Crystal & Symmetry & Method & Result \\
\hline
NaTbSi2O6 & P-1 & DFT-r2SCAN & density of states effective mass for electrons 0.56 m0; conduction band effective density of states N_c at 300 K 1e+19 per cm³; energy offset of the second conduction band from the first 1.47 eV; hole effective mass 3.9 m0; hole DOS effective mass 6.1 m0; N_v at 300 K 3.7e+20 per cm³ \\
C12H9ClN2O4S & Cc & r2SCAN+rVV10 & density of states effective mass for electrons 8.5 m0; conduction band effective density of states N_c at 300 K 6.3e+20 per cm³; energy offset of the second conduction band from the first 0.00 eV; hole effective mass 12 m0; hole DOS effective mass 8.6 m0; N_v at 300 K 6.3e+20 per cm³ \\
Ca2FeSbO6 & I4/m & r2SCAN+U & density of states effective mass for electrons 1.7 m0; conduction band effective density of states N_c at 300 K 5.4e+19 per cm³; energy offset of the next same-spin conduction band 0.20 eV; hole effective mass 1.7 m0; hole DOS effective mass 3.3 m0; N_v at 300 K 1.5e+20 per cm³ \\
CuPuSnS3 & P21/m & DFT-r2SCAN & density of states effective mass for electrons 3.8 m0; conduction band effective density of states N_c at 300 K 1.9e+20 per cm³; energy offset of the next same-spin conduction band 0.00 eV; energy separation to the opposite-spin conduction band minimum 0.75 eV; hole effective mass 3.9 m0; hole DOS effective mass 2.2 m0 \\
BaCsSb & P6₃/mmc, no. 194 & r2SCAN+rVV10 & density of states effective mass for electrons 0.49 m0; conduction band effective density of states N_c at 300 K 8.5e+18 per cm³; energy offset of the second conduction band from the first 0.22 eV; hole effective mass 0.21 m0; hole DOS effective mass 0.22 m0; N_v at 300 K 2.6e+18 per cm³ \\
C₁₈H₁₄Cl₂CoN₂ & P2/c, no. 13 & r2SCAN+rVV10 & density of states effective mass for electrons 13 m0; conduction band effective density of states N_c at 300 K 1.1e+21 per cm³; energy offset of the next same-spin conduction band 0.00 eV; hole DOS effective mass 18 m0; N_v at 300 K 1.9e+21 per cm³; energy offset ΔE to the next same-spin valence band 0.00 eV \\
PbSnWO6 & P-31c & DFT-r2SCAN & density of states effective mass for electrons 0.76 m0; conduction band effective density of states N_c at 300 K 1.7e+19 per cm³; energy offset of the second conduction band from the first 0.02 eV; hole effective mass 0.71 m0; hole DOS effective mass 0.70 m0; N_v at 300 K 1.5e+19 per cm³ \\
MgCdPtO4 & Imma & DFT-r2SCAN & density of states effective mass for electrons 0.48 m0; conduction band effective density of states N_c at 300 K 8.3e+18 per cm³; energy offset of the second conduction band from the first 0.78 eV; hole effective mass 2.1 m0; hole DOS effective mass 2.0 m0; N_v at 300 K 7.4e+19 per cm³ \\
RhF3 & Pnma & DFT-r2SCAN & density of states effective mass for electrons 7.4 m0; conduction band effective density of states N_c at 300 K 5.1e+20 per cm³; energy offset of the second conduction band from the first 0.00 eV; hole effective mass 3.3 m0; hole DOS effective mass 3.2 m0; N_v at 300 K 1.4e+20 per cm³ \\
Bi2ZnTiO6 & I4mm & DFT-r2SCAN & density of states effective mass for electrons 0.36 m0; conduction band effective density of states N_c at 300 K 5.3e+18 per cm³; energy offset of the second conduction band from the first 0.50 eV; hole effective mass 2.1 m0; hole DOS effective mass 4.0 m0; N_v at 300 K 2e+20 per cm³ \\
C₇H₁₃Cl₂Mo₂NO₆ & P1̄, no. 2 & r2SCAN+rVV10 & density of states effective mass for electrons 12 m0; conduction band effective density of states N_c at 300 K 1e+21 per cm³; energy offset of the second conduction band from the first 0.00 eV; hole effective mass 43 m0; hole DOS effective mass 14 m0; N_v at 300 K 1.3e+21 per cm³ \\
C₁₂H₈N₂O₄Se & C2/c, no. 15 & r2SCAN+rVV10 & density of states effective mass for electrons 7.4 m0; conduction band effective density of states N_c at 300 K 5e+20 per cm³; energy offset of the second conduction band from the first 0.00 eV; hole effective mass 2.4 m0; hole DOS effective mass 2.5 m0; N_v at 300 K 9.7e+19 per cm³ \\
NaK₄Rb₃Cl₈ & R3̄m, no. 166 & r2SCAN+rVV10 & density of states effective mass for electrons 0.44 m0; conduction band effective density of states N_c at 300 K 7.4e+18 per cm³; energy offset of the second conduction band from the first 1.09 eV; hole effective mass 3.7 m0; hole DOS effective mass 7.2 m0; N_v at 300 K 4.8e+20 per cm³ \\
Mn₃O₄ & C2/m, no. 12 & r2SCAN+U & density of states effective mass for electrons 1.3 m0; conduction band effective density of states N_c at 300 K 3.6e+19 per cm³; energy offset of the next same-spin conduction band 0.43 eV; energy separation to the opposite-spin conduction band minimum 0.05 eV; hole effective mass 3.1 m0; hole DOS effective mass 2.2 m0 \\
LiRhC₂O₆ & R3̄, no. 148 & DFT-r2SCAN & density of states effective mass for electrons 12 m0; conduction band effective density of states N_c at 300 K 1e+21 per cm³; energy offset of the second conduction band from the first 0.20 eV; hole effective mass 6.9 m0; hole DOS effective mass 16 m0; N_v at 300 K 1.6e+21 per cm³ \\
Sn₂NiF₆ & P3̄, no. 147 & r2SCAN+U+rVV10 & density of states effective mass for electrons 5.4 m0; conduction band effective density of states N_c at 300 K 3.2e+20 per cm³; energy offset of the next same-spin conduction band 0.05 eV; hole effective mass 4.8 m0; hole DOS effective mass 9.3 m0; N_v at 300 K 7.1e+20 per cm³ \\